First-principles data

Within DFT-PBEsol, the (10-10) surface of ZrTaC2 [R-3m] (4.6 Å film) is found to have a surface energy σ of 4.11 J/m2.